| Formula | Space group | Case | Theory | Remark | Result |
|---|---|---|---|---|---|
| dissociative electron ionisation of an isolated Mo(C6H6)(CO)3 molecule into Mo(C6H6)(CO)2⁺, neutral CO and 2 outgoing electrons | - | - | ωB97M-V//ωB97X-D3(BJ) | not checked against measurements; far from the other functionals | thermochemical threshold E_th(0 K) 8.68 eV |
| an isolated pair of neutral Mg and Fe atoms | - | lowest electronic state found, positive if the Fe end is positive | scalar-relativistic r2SCAN | - | dipole moment μ at an interatomic distance of 0.45 Å 2.68 D; dipole moment μ at an interatomic distance of 0.5 Å 1.88 D; dipole moment μ at an interatomic distance of 0.6 Å 0.73 D; dipole moment μ at an interatomic distance of 0.7 Å -0.28 D; dipole moment μ at an interatomic distance of 0.8 Å -1.48 D; dipole moment μ at an interatomic distance of 0.9 Å -2.24 D |
| gaseous SiH3OCH(CH2N(CH3)2)(CH3) | - | - | PBE0-D3(BJ) | - | bond length d(Si–O) 1.66 Å; bond length d(Si–H) 1.49 Å |
| amorphous mixed oxide of indium, gallium and zinc in the atomic proportions 10:1:1 | - | O atom (bonded to 4 In at 2.11 to 2.29 Å), defect-free, quenched sample 2 | HSE06 on r2SCAN geometries | such values missed their lab check; a learned potential made the glass | NQCC C_Q for ¹⁷O 2.27 MHz |
| OH adlayer on the Al/Sc-terminated Al3Sc(111) surface | - | 1.16 nm² cell | optB88-vdW//rev-vdW-DF2 | not checked against measurements | average formation energy per adsorbed species at 0.9 per square nanometre, relative to H2O and H2 in the gas phase -1.59 eV; average formation energy per adsorbed species at 3.4 per square nanometre, relative to H2O and H2 in the gas phase -1.54 eV; average formation energy per adsorbed species at 6.9 per square nanometre, relative to H2O and H2 in the gas phase -1.53 eV; average formation energy per adsorbed species at 10.3 per square nanometre, relative to H2O and H2 in the gas phase -1.49 eV; average formation energy per adsorbed species at 13.8 per square nanometre, relative to H2O and H2 in the gas phase -1.44 eV |
| Mo/Cu(100) (single adatom, 1.5% biaxial tensile strain) | - | - | transition-state theory on r2SCAN+rVV10 | not checked against measurements | Γ_hop per path in the easiest direction at 25 °C 52000 s⁻¹; Γ_hop per path in the easiest direction at 100 °C 1.8e+06 s⁻¹; Γ_hop per path in the easiest direction at 250 °C 1.1e+08 s⁻¹; Γ_hop per path in the easiest direction at 400 °C 1e+09 s⁻¹ |
| InAs:C (F-43m, N_C = 5.6×10²⁰ cm⁻³, 3.12% of In sites) | - | periodic array of neutral dopants, at the undoped r2SCAN+rVV10 lattice, no spin-orbit coupling | HSE06 on r2SCAN geometries | not checked against measurements; its carriers are neither clearly free nor bound | energy shift of the top of the valence band on doping, with the cores of the host atoms lined up -0.028 eV; band-unfolding weight of the VBM state 94 %; C character at the top of the valence band 0.4 % |
| gas-phase reaction CH3C(CH2)NC(CH3)NC(CH3)CH3 → CH3C(CH3)NC(CH3)NH + CH2CCH2 | - | - | r2SCAN+rVV10//PBE0-D3(BJ) | not checked against measurements | molar enthalpy of reaction at 298 K 145.5 kJ/mol |
| Cu on Ta(110) in pseudomorphic registry | - | 2 monolayers | r2SCAN+rVV10 | - | work function, φ 4.39 eV; shortest interfacial bond length to substrate Ta 2.62 Å; mean Bader charge per first-layer atom -0.31 e; abs(m_s) per atom in the topmost layer, Hirshfeld partitioning 0.00 Bohr magnetons; first moment of the top layer's d-projected DOS relative to E_F -2.14 eV |
| amorphous Si2N2O with 1.7 NH2, 3.4 OH and 3.4 NH per nm² | - | band of the symmetric N-H stretch of NH2 bonded to Si (2 modes per cell), 1.2 nm² cell | rev-vdW-DF2 | not checked against measurements; one small patch, and a learned potential made the glass | surface-normal component of the infrared intensity per cell 16 km/mol |
| Mo(NH3)F5(ad) → Mo(NH2)F5(ad) + H(ad) on β-Mo2N(001) (Mo/N-terminated) | - | - | r2SCAN+rVV10//rev-vdW-DF2 | this method puts whole depositions too far uphill; may include the slab's own magnetism | reaction energy relative to isolated adsorbed species, without coadsorbate interactions -0.23 eV |
| AlSb | F-43m | Si on Al's site at the intrinsic stacking fault on (111), charge +1, relative to its site in the bulk on the polar fault's lower-energy side | r2SCAN (VASP) | not checked against measurements; uncertain by about 0.005 eV from the potential step across the fault | segregation energy in a hexagonally stacked layer 0.5 Å from the fault centre towards the cation face 0.009 eV; site energy at 3.1 Å from the fault center toward the anion face (hexagonal stacking) 0.014 eV; E_seg (cubic stacking, 4.0 Å from the fault midplane toward the cation face) 0.000 eV; E_seg (cubic stacking, 11.2 Å from the fault midplane toward the cation face) 0.000 eV |
| 4H-SiC | P63mc | B on Si's site next to interstitial H, 4H polytype, charge 0, C3v symmetry, local vibrational mode: the 2nd highest of 3, in a phonon gap | RPBE at r2SCAN's lattice | its lab check passed, but had no case like this | harmonic vibrational frequency (96-site supercell, single k-point) 668 cm-1 |
| self-standing TiO2(100) film of 6 cationic layers derived from the bulk brookite structure | - | indexed on a 9.2 × 5.4 × 5.1 Å cell, at -2% biaxial strain, bare | HSE06 on r2SCAN+rVV10 geometries | not checked against measurements; these methods wrongly put other TiO2 phases below rutile | energy relative to the bulk rutile (P42/mnm) phase without strain 297.6 meV per cation; energy of the equally strained crystal that it was cut from relative to the bulk rutile (P42/mnm) phase without strain -21.5 meV per cation |
| surface dissociation step Ti(CH3)(NH2)Cl3* + * → Ti(CH3)(NH)Cl3* + H* on N/Ti-terminated TiN(100) | - | - | r2SCAN+rVV10//rev-vdW-DF2 | this method puts whole depositions too far uphill | reaction energy relative to isolated adsorbed species, without coadsorbate interactions 0.77 eV |
| amorphous mixed oxide of indium, gallium and zinc in the atomic proportions 5:1:6 | - | O atom (bonded to 4 In at 2.09 to 2.45 Å), defect-free, quenched sample 3 | r2SCAN | such values missed their lab check; a learned potential made the glass | NQCC C_Q for ¹⁷O -2.49 MHz; electric field gradient asymmetry parameter 0.86 |